compound  case  theory  remark  zinc-67 quadrupolar coupling C_Q [MHz]  asymmetry parameter of the nuclear quadrupole interaction
amorphous In-Zn oxide (In:Zn = 2:1)  Zn atom (bonded to 4 O; 3.70 Å from the defect) at an O vacancy holding one H (charge -1; as H on metal; the missing O was bonded to 4 In; nearest metals In at 1.7 Å, In at 2.4 Å, In at 2.5 Å, In at 2.5 Å and Zn at 2.8 Å)  r2SCAN  such values missed their lab check; a learned potential made the glass; it may ionize in a larger cell; metals trap two of the electrons, and in HSE06 such forms are almost never as stable as charge +1; includes a lasting rearrangement of the glass  -14.0  0.79